CuAu-ordered In<sub>0.5</sub>Ga<sub>0.5</sub>Sb | r2SCANh | ΔE<sub>f</sub> -0.26 eV atom⁻¹
ScZr5N4 [C2/m], (11-2) surface | DFT-PBEsol | surface formation energy 1.64 J/m^2
UNi2Sn [Fm-3m] | DFT (r2SCAN) | calculated bandgap energy 0.00 eV
Ru<sub>2</sub>Bi<sub>5</sub>O<sub>12</sub> [C2/m, no. 12], neutral oxygen-site vacancy (VO) | r2SCAN+rVV10 | total magnetic moment difference (cell with one vacancy minus perfect cell) 1.19 Bohr magnetons
AlInHgSe<sub>4</sub> [I-4, no. 82] | r2SCAN+rVV10 | ΔE<sub>f</sub> -0.69 eV atom⁻¹
SnMnTeO<sub>6</sub> [P321, no. 150] | r2SCAN+U | shear modulus 66 GPa | E-modulus 173 GPa
Al<sub>4</sub>Fe<sub>3</sub>Mn [P4/mmm, no. 123], non-spin-polarized | DFT (r2SCAN) | density 5.90 g cm⁻³ | cohesive energy 3.96 eV atom⁻¹ | density of states at the Fermi energy 1.428 per eV per atom
ordered Cd<sub>0.5</sub>Zn<sub>0.5</sub>Se [I-42d, no. 122] | DFT (r2SCAN) | net magnetic moment μ 0.00 μ_B/atom